First-principles data

Formula  Symmetry  Functional  Result
RbFe2AuBr8  P-1  r2SCAN+U+rVV10  electron density-of-states effective mass 13 mₑ; effective density of states at the conduction band edge at 300 K 1.1e+21 cm^-3; CB1–CB2 separation within the CBM spin channel 0.00 eV; hole mass 9.1 mₑ; density of states effective mass of holes 6.0 mₑ; effective density of states in the valence band at 300 K 3.6e+20 cm^-3
LiFe2Br8  P-1  r2SCAN+U+rVV10  electron density-of-states effective mass 13 mₑ; effective density of states at the conduction band edge at 300 K 1.1e+21 cm^-3; CB1–CB2 separation within the CBM spin channel 1.34 eV; hole mass 5.2 mₑ; density of states effective mass of holes 7.8 mₑ; effective density of states in the valence band at 300 K 5.5e+20 cm^-3
YAg7F12  P-1  DFT (r2SCAN)  electron density-of-states effective mass 13 mₑ; effective density of states at the conduction band edge at 300 K 1.1e+21 cm^-3; CB1–CB2 separation within the CBM spin channel 0.01 eV; hole mass 29 mₑ; density of states effective mass of holes 20 mₑ; effective density of states in the valence band at 300 K 2.2e+21 cm^-3
Li2V2SeS3  P3m1  DFT (r2SCAN)  electron density-of-states effective mass 3.0 mₑ; effective density of states at the conduction band edge at 300 K 1.3e+20 cm^-3; hole mass 2.3 mₑ
Ca5P3  I4/mcm  r2SCAN+rVV10  electron density-of-states effective mass 1.4 mₑ; effective density of states at the conduction band edge at 300 K 4.1e+19 cm^-3; CB1–CB2 separation within the CBM spin channel 0.00 eV; hole mass 1.0 mₑ; density of states effective mass of holes 1.0 mₑ; effective density of states in the valence band at 300 K 2.6e+19 cm^-3
K2NiI2Br2  Fmmm  r2SCAN+U+rVV10  electron density-of-states effective mass 17 mₑ; effective density of states at the conduction band edge at 300 K 1.8e+21 cm^-3; CB1–CB2 separation within the CBM spin channel 0.32 eV; hole mass 1.0 mₑ; density of states effective mass of holes 3.4 mₑ; effective density of states in the valence band at 300 K 1.6e+20 cm^-3
Rb4CmF10  P-1  DFT (r2SCAN)  electron density-of-states effective mass 12 mₑ; effective density of states at the conduction band edge at 300 K 1e+21 cm^-3; CB1–CB2 separation within the CBM spin channel 0.71 eV; energy offset to the CBM of the other spin channel 2.47 eV; hole mass 39 mₑ; density of states effective mass of holes 14 mₑ
Sr5NbN4F2  Amm2  DFT (r2SCAN)  electron density-of-states effective mass 1.3 mₑ; effective density of states at the conduction band edge at 300 K 3.6e+19 cm^-3; CB1–CB2 separation within the CBM spin channel 0.35 eV; hole mass 1.4 mₑ; density of states effective mass of holes 1.4 mₑ; effective density of states in the valence band at 300 K 4.2e+19 cm^-3
Ag2RhV2Se6  P-1  DFT (r2SCAN)  electron density-of-states effective mass 2.0 mₑ; effective density of states at the conduction band edge at 300 K 7e+19 cm^-3; CB1–CB2 separation within the CBM spin channel 0.07 eV; energy offset to the CBM of the other spin channel 0.53 eV; hole mass 0.75 mₑ; density of states effective mass of holes 0.68 mₑ
CaY3Ti4O12  P1  r2SCAN+U  electron density-of-states effective mass 5.1 mₑ; effective density of states at the conduction band edge at 300 K 2.9e+20 cm^-3; CB1–CB2 separation within the CBM spin channel 0.05 eV; energy offset to the CBM of the other spin channel 0.07 eV; hole mass 5.7 mₑ; density of states effective mass of holes 5.9 mₑ
Li2CoFeO4  Imma  r2SCAN+U  electron density-of-states effective mass 5.0 mₑ; effective density of states at the conduction band edge at 300 K 2.8e+20 cm^-3; CB1–CB2 separation within the CBM spin channel 0.07 eV; hole mass 2.0 mₑ; density of states effective mass of holes 5.5 mₑ; effective density of states in the valence band at 300 K 3.2e+20 cm^-3
RbTlFe2I8  C2/m  r2SCAN+U+rVV10  electron density-of-states effective mass 11 mₑ; effective density of states at the conduction band edge at 300 K 9.5e+20 cm^-3; CB1–CB2 separation within the CBM spin channel 0.00 eV; hole mass 2.9 mₑ; density of states effective mass of holes 5.5 mₑ; effective density of states in the valence band at 300 K 3.2e+20 cm^-3
KNa(O2)2  P2/c  DFT (r2SCAN)  electron density-of-states effective mass 14 mₑ; effective density of states at the conduction band edge at 300 K 1.4e+21 cm^-3; CB1–CB2 separation within the CBM spin channel 0.00 eV; hole mass 27 mₑ; density of states effective mass of holes 20 mₑ; effective density of states in the valence band at 300 K 2.2e+21 cm^-3
MnPdF6  R-3  r2SCAN+U  electron density-of-states effective mass 13 mₑ; effective density of states at the conduction band edge at 300 K 1.1e+21 cm^-3; CB1–CB2 separation within the CBM spin channel 0.02 eV; hole mass 8.5 mₑ; density of states effective mass of holes 12 mₑ; effective density of states in the valence band at 300 K 1e+21 cm^-3
Rb2Cu2NiCl6  P-1  r2SCAN+U+rVV10  electron density-of-states effective mass 17 mₑ; effective density of states at the conduction band edge at 300 K 1.8e+21 cm^-3; CB1–CB2 separation within the CBM spin channel 0.03 eV; hole mass 6.6 mₑ; density of states effective mass of holes 7.6 mₑ; effective density of states in the valence band at 300 K 5.3e+20 cm^-3
GdFeO3-type BiMnO3  -  r2SCAN+U  electron density-of-states effective mass 1.7 mₑ; effective density of states at the conduction band edge at 300 K 5.8e+19 cm^-3; CB1–CB2 separation within the CBM spin channel 0.80 eV; hole mass 2.2 mₑ; density of states effective mass of holes 4.3 mₑ